Calculations on orthorhombic AgF$_{8}$Sr$_{2}$ in #71 with r2SCAN yield a hole mass (along b) of 10 m_e.
Calculations on tetragonal AgBPdPt$_{2}$ in #123 with r2SCAN yield a nearest neighbours (Pt–B) of 2.07 Å, a nearest neighbours (Pd–B) of 2.12 Å and a nearest neighbours (Pd–Ag) of 2.93 Å.
Calculations on the 99Ru Mössbauer spectrum of NbRu3 in I4/mmm with r2SCAN yield a mean isomer shift against Ru metal of 0.03 mm/s.
With r²SCAN+rVV10, we obtain for monoclinic Cl$_{5}$CsSrZn in #15 a hole mass (at 14° from the normal to the bc plane) of 3.9 m_e, a hole mass (at 14° from c) of 7.2 m_e and a hole mass (along b) of 7.8 m_e.